Computed values

rev-vdW-DF2 predicts that NbVWS8 (Cm) (at 3 GPa) has a mean density of states in a window of roughly ±0.4 eV centred on EF of 0.291 states/eV per atom.
GGA-PBEsol gives Ru4Pt2NiAl7 (P4mm, no. 99) (at 2 GPa) a mean density of states in a window of roughly ±0.4 eV centred on EF of 0.442 states/eV per atom.
r²SCAN predicts that PtSb2 (P-3m1, no. 164) has a mean density of states in a window of roughly ±0.4 eV centred on EF of 0.494 states/eV per atom.
GGA-PBE predicts that Hf2TiMoSi2 (P21/m) (-2.4% biaxial strain in the (010) plane) has a mean density of states in a window of roughly ±0.4 eV centred on EF of 0.588 states/eV per atom, a spin polarization P close to the Fermi level of -8.91 %, a maximum atom-resolved spin moment of 0.324 μB, an E_strained − E_unstrained of 15.89 meV/atom and a mean biaxial stress (tension positive) of -6.068 GPa.
r²SCAN predicts that Co6HfZr2Si6 (C2/m, no. 12) (+1.6% biaxial strain in the (001) plane, other dimensions held) has a mean density of states in a window of roughly ±0.4 eV centred on EF of 0.536 states/eV per atom, an E_strained − E_unstrained of 9.756 meV/atom and a mean biaxial stress (tension positive) of 7.190 GPa.
GGA-PBEsol gives Zr7NbN8 (C2/m) (on the lattice of Ti7NbN8) a mean density of states in a window of roughly ±0.4 eV centred on EF of 0.275 states/eV per atom.
SCAN gives In6NP3Sb2 (P3m1) a mean density of states in a window of roughly ±0.4 eV centred on EF of 0.076 states/eV per atom.
r²SCAN predicts that Pb3C2Ge (P3m1) (at 2 GPa) has a mean density of states in a window of roughly ±0.4 eV centred on EF of 0.201 states/eV per atom.